[r²SCAN+rVV10] a 4-atom Re cluster on bare wurtzite ZnO(10-10), lowest flat-lying form: shortest Re-Re bond length in the cluster = 2.20 Å, shortest interatomic distance to O in the surface = 2.00 Å, net Bader charge of the cluster = 1.40 e, sum of the Hirshfeld spin moments of the cluster atoms = 0.0 μB, cluster–support adhesion energy, E_adh (gas-phase cluster fixed in the adsorbed geometry as reference, positive for binding) = 7.69 eV
[r²SCAN+rVV10] Re2/4H-SiC(0001):H (one H on each top-layer Si), minimum-energy geometry found, adsorbate–surface reaction allowed (remark: it reacts with the surface, and a lower structure may well be missing): shortest Re-Re bond length in the cluster = 2.18 Å, shortest interatomic distance to H in the surface = 1.66 Å, net Bader charge of the cluster = 0.10 e, sum of the Hirshfeld spin moments of the cluster atoms = 0.0 μB, cluster–support adhesion energy, E_adh (gas-phase cluster fixed in the adsorbed geometry as reference, positive for binding) = 5.49 eV
[r²SCAN+rVV10] supported Re_3 cluster on bare TiC(100), lowest in energy among the heaped or upright isomers: shortest Re-Re bond length in the cluster = 2.29 Å, shortest interatomic distance to C in the surface = 2.04 Å, net Bader charge of the cluster = 0.76 e, sum of the Hirshfeld spin moments of the cluster atoms = 0.1 μB, cluster–support adhesion energy, E_adh (gas-phase cluster fixed in the adsorbed geometry as reference, positive for binding) = 7.35 eV
[r²SCAN+rVV10] Re_5 adsorbed on pristine CoSi2(111) with an outermost Si-Co-Si trilayer, lowest in energy among the heaped or upright isomers: shortest Re-Re bond length in the cluster = 2.46 Å, shortest interatomic distance to Si in the surface = 2.36 Å, net Bader charge of the cluster = -0.33 e, sum of the Hirshfeld spin moments of the cluster atoms = 1.7 μB, cluster–support adhesion energy, E_adh (gas-phase cluster fixed in the adsorbed geometry as reference, positive for binding) = 18.59 eV